Calculated properties

At the r2SCAN+SOC level, titanium at the zirconium position (8-fold site) in Zr5Ir3 (P63/mcm) (1 in every 20 substituted) shows a density of states within about 0.4 eV of the Fermi level of 0.828 states/eV per atom. According to r²SCAN, silver at the copper position in Cu2InFeSe4 (I-42m) (1 in every 8 substituted) has a density of states within about 0.4 eV of the Fermi level of 0.357 states/eV per atom, a spin polarisation near the Fermi level of -15.71 %, a net spin moment of the cell of 18.28 μB and a largest spin moment on one atom of 3.594 μB. According to GGA-PBEsol, Mg3Zr4 (P63/m) has a density of states within about 0.4 eV of the Fermi level of 0.881 states/eV per atom. According to r²SCAN, Zr substituting for Sr in SrMgNiGa (R3m) (1 in 8) has a density of states within about 0.4 eV of the Fermi level of 0.628 states/eV per atom. According to r²SCAN, neutral antisite gallium on the zirconium sublattice (site 2 of 2) in ZrCuGa (P-6m2) (supercell size: 36 atoms) has a density of states within about 0.4 eV of the Fermi level of 0.431 states/eV per atom. At the GGA-PBEsol level, Nb2Au12ZnNi (I4/mmm) shows a density of states within about 0.4 eV of the Fermi level of 0.974 states/eV per atom. According to r2SCAN-L, MgZrRh (Pnma) has a density of states within about 0.4 eV of the Fermi level of 0.627 states/eV per atom. According to GGA-PBEsol, lithium at the copper position (next to 10 Cu and 2 Rh) in RhCu8 (I4/mmm) (1 in every 24 substituted) has a density of states within about 0.4 eV of the Fermi level of 0.463 states/eV per atom. According to BEEF-vdW, TiAuZnGa (Pmmm) has a density of states within about 0.4 eV of the Fermi level of 0.622 states/eV per atom. At the r²SCAN level, TiGa2 (I41/amd) shows a density of states within about 0.4 eV of the Fermi level of 0.382 states/eV per atom. At the r2SCAN+SOC level, a neutral Sr vacancy in SrLaAg2Ge2 (P-3m1) (24-atom cell) shows a density of states within about 0.4 eV of the Fermi level of 0.685 states/eV per atom. According to r2SCAN+rVV10, W2N3 (Cm) (remark: doubtful: the average over energy may be far from the value at the Fermi level itself, and can even change the other way) has a density of states within about 0.4 eV of the Fermi level of 0.080 states/eV per atom. At the r²SCAN level, PdP3 (Im-3) shows a density of states within about 0.4 eV of the Fermi level of 0.383 states/eV per atom. At the GGA-PBEsol level, a neutral Mn-on-Co antisite in MnFeCoNi (I-4m2) (32-atom cell) (remark: doubtful) shows a density of states within about 0.4 eV of the Fermi level of 1.271 states/eV per atom, a spin polarisation near the Fermi level of 26.52 %, a net spin moment of the cell of 29.82 μB and a largest spin moment on one atom of 1.922 μB. At the r2SCAN+D3(BJ) level, Nb3V3Mo6Si4 (P1) shows a density of states within about 0.4 eV of the Fermi level of 0.443 states/eV per atom and an energy of mixing from V3Mo3Si2 and Nb3Mo3Si2 in the R32 structure of 25.60 meV/atom. At the GGA-PBEsol level, a neutral arsenic self-interstitial in Co3AsO8 (R-3m) (supercell size: 48 atoms) shows a density of states within about 0.4 eV of the Fermi level of 0.636 states/eV per atom, a spin polarisation near the Fermi level of -39.63 %, a net spin moment of the cell of 6.976 μB and a largest spin moment on one atom of 2.341 μB. At the HSEsol level, a neutral niobium vacancy in Nb4NiGa (P4/mcc) (supercell size: 24 atoms) shows a density of states within about 0.4 eV of the Fermi level of 0.658 states/eV per atom. At the GGA-PBEsol level, neutral antisite yttrium on the iron sublattice in Y2Fe2CSi2 (C2/m) (supercell size: 28 atoms) shows a density of states within about 0.4 eV of the Fermi level of 0.557 states/eV per atom. According to vdW-DF2, S substituting for O (6-fold site) in La2CuO4 (Cmce) (1 in 16) has a density of states within about 0.4 eV of the Fermi level of 0.150 states/eV per atom. At the r²SCAN level, B2 nickel monoaluminide (Pm-3m) shows a density of states within about 0.4 eV of the Fermi level of 0.419 states/eV per atom. At the HSE level, Nb2TiVS5O3 (Cm) shows a density of states within about 0.4 eV of the Fermi level of 0.117 states/eV per atom, a spin polarisation near the Fermi level of 6.14 % and a largest spin moment on one atom of 1.580 μB. At the GGA-PBEsol level, Ba2Ag3Sn5 (C222) shows a density of states within about 0.4 eV of the Fermi level of 0.387 states/eV per atom. According to N12, scandium at the calcium position (next to 4 Ag and 4 Zn) in Ca3Ag2Zn (P4/mmm) (1 in every 12 substituted) has a density of states within about 0.4 eV of the Fermi level of 0.690 states/eV per atom. At the r²SCAN level, Sc12ZrIn3 (P4/mmm) shows a density of states within about 0.4 eV of the Fermi level of 1.327 states/eV per atom.